We ran hybrid DFT (HSE06) on a neutral interstitial carbon atom (C_i) in Ti2AlSn (P4/mmm) (32-atom cell) and found that its density of states within about 0.4 eV of the Fermi level is 0.495 states/eV per atom.

When a neutral Ga vacancy in MgZnGa (C2/m) (24-atom cell) is calculated with DFT (PBEsol) (remark: doubtful: a label or description may not fit the structure that was computed), the density of states within about 0.4 eV of the Fermi level is 0.315 states/eV per atom.

When CaAu6Zn6 (C2/m) is calculated with hybrid DFT (HSE06), the density of states within about 0.4 eV of the Fermi level is 0.246 states/eV per atom.

When a nickel atom occupying a cobalt lattice site (Ni_Co) in HfCoSi (P4/nmm) (1 in 8) is calculated with DFT (r2SCAN), the density of states within about 0.4 eV of the Fermi level is 0.579 states/eV per atom.

We ran hybrid DFT (HSE06) on a gallium atom occupying an aluminum lattice site (Ga_Al) (site 2 of 2) in Ag3CuAl2 (P3m1) (1 in 8) and found that its density of states within about 0.4 eV of the Fermi level is 0.246 states/eV per atom.

We ran DFT (r2SCAN) on a cadmium atom occupying a magnesium lattice site (Cd_Mg) in Mg2ZnGa9 (P4/mmm) (1 in 4) and found that its density of states within about 0.4 eV of the Fermi level is 0.334 states/eV per atom.

When a neutral Hf vacancy in a sheet of Hf2TiSe2Te4 (27-atom cell) is calculated with DFT (PBEsol), the density of states within about 0.4 eV of the Fermi level is 0.359 states/eV per atom.

We ran hybrid DFT (HSE06) on Ca substituting for Ba (20-fold site) in BaPt3 (C2/m) (1 in 9) and found that its density of states within about 0.4 eV of the Fermi level is 0.438 states/eV per atom.

When CaLa2Ir (R3m) is calculated with HISS, the density of states within about 0.4 eV of the Fermi level is 0.753 states/eV per atom.

We ran DFT (r2SCAN) on Na substituting for Ca (20-fold site) in Ca3Pd2Au7 (C2/m) (1 in 9) and found that its density of states within about 0.4 eV of the Fermi level is 0.349 states/eV per atom.

We ran DFT (PBEsol) on a platinum atom occupying a gold lattice site (Pt_Au) (next to 6 Au and 8 La) in La2Au3 (I4/mmm) (1 in 15) and found that its density of states within about 0.4 eV of the Fermi level is 0.610 states/eV per atom.

We ran DFT (r2SCAN) on a niobium atom occupying a uranium lattice site (Nb_U) in UNi2 (P63/mmc) (1 in 12) and found that its density of states within about 0.4 eV of the Fermi level is 1.342 states/eV per atom, its spin polarisation near the Fermi level is 30.29 %, its net spin moment of the cell is 17.29 μB and its largest spin moment on one atom is 1.481 μB.

When La4SbP2Se (P2/m) is calculated with SOGGA, the density of states within about 0.4 eV of the Fermi level is 0.318 states/eV per atom.

When Fe6Co6NiPd (Amm2) is calculated with DFT (PBEsol), the density of states within about 0.4 eV of the Fermi level is 0.970 states/eV per atom, the spin polarisation near the Fermi level is -52.94 %, the largest spin moment on one atom is 2.736 μB and the energy of mixing from Fe3Co3Pd and Fe3Co3Ni in the I4mm structure is 13.96 meV/atom.

When a zinc atom occupying a gallium lattice site (Zn_Ga) (5-fold site) in Sr2Pd4AuGa3 (P-4m2) (16.7% Zn) is calculated with hybrid DFT (HSE06), the density of states within about 0.4 eV of the Fermi level is 0.362 states/eV per atom.

We ran DFT (LDA) on Na2MnSnO4 (P2/m) and found that its density of states within about 0.4 eV of the Fermi level is 0.155 states/eV per atom, its spin polarisation near the Fermi level is 81.82 % and its largest spin moment on one atom is 4.676 μB.

When Zn substituting for Au in NbAu2 (P6/mmm) (1 in 18) is calculated with DFT (r2SCAN), the density of states within about 0.4 eV of the Fermi level is 0.420 states/eV per atom.

We ran DFT (PBEsol) on K substituting for Ca in BaCaCuBiO5 (P4mm) (1 in 4) and found that its density of states within about 0.4 eV of the Fermi level is 0.203 states/eV per atom, its spin polarisation near the Fermi level is -2.85 % and its largest spin moment on one atom is 0.041 μB.

We ran r2SCAN+rVV10 on Nb4Sn3 (I4/mmm) and found that its density of states within about 0.4 eV of the Fermi level is 0.542 states/eV per atom.

When Ga substituting for As (4-fold site) in CaPdAs2 (P21/m) (1 in 16) is calculated with hybrid DFT (HSE06), the density of states within about 0.4 eV of the Fermi level is 0.290 states/eV per atom.

When a neutral missing gold atom (v_Au) (site 2 of 2) in Au6AgSn (P-6m2) (24-atom cell) is calculated with SOGGA11 (remark: doubtful), the density of states within about 0.4 eV of the Fermi level is 0.286 states/eV per atom.

We ran r2SCAN-L on a neutral missing vanadium atom (Va_V) in TaV2Fe3 (P4/mmm) (24-atom cell) (remark: doubtful) and found that its density of states within about 0.4 eV of the Fermi level is 0.839 states/eV per atom.

When a neutral missing nitrogen atom (v_N) in MgHf4InN2 (P-6m2) (32-atom cell) is calculated with hybrid DFT (HSE06), the density of states within about 0.4 eV of the Fermi level is 0.410 states/eV per atom.

When NiPdSi (P-62m) is calculated with DFT (LDA), the density of states within about 0.4 eV of the Fermi level is 0.339 states/eV per atom.

We ran EV93 on a neutral interstitial oxygen atom (O_i) in MgZr3N (Pmmm) (30-atom cell) and found that its density of states within about 0.4 eV of the Fermi level is 0.614 states/eV per atom.

We ran rev-vdW-DF2 on TaW4S9Te (R3m) and found that its density of states within about 0.4 eV of the Fermi level is 0.163 states/eV per atom.

When ordered NaMo0.5W0.5In2F6 (I4/mmm) is calculated with DFT (PBEsol) (remark: doubtful: two programs disagree under PBEsol), the density of states within about 0.4 eV of the Fermi level is 0.516 states/eV per atom, the spin polarisation near the Fermi level is 4.07 % and the largest spin moment on one atom is 0.602 μB.

When Mn substituting for Cr in WCr4Al (F-43m) (1 in 16) is calculated with SCAN, the density of states within about 0.4 eV of the Fermi level is 0.668 states/eV per atom.

When a neutral Al-on-Ni antisite (6-fold site) in Ni2CuAl5 (R3m) (32-atom cell) is calculated with HISS, the density of states within about 0.4 eV of the Fermi level is 0.303 states/eV per atom.

We ran DFT (r2SCAN) on Y2Pd3AgAl4 (P-4m2) and found that its density of states within about 0.4 eV of the Fermi level is 0.567 states/eV per atom.

When a neutral Ta vacancy in Ta2WRu9 (P4/mmm) (48-atom cell) is calculated with optB86b-vdW, the density of states within about 0.4 eV of the Fermi level is 1.117 states/eV per atom.

We ran DFT (r2SCAN) on a neutral missing strontium atom (v_Sr) in SrLaSi4 (I-4m2) (30-atom cell) and found that its density of states within about 0.4 eV of the Fermi level is 0.286 states/eV per atom.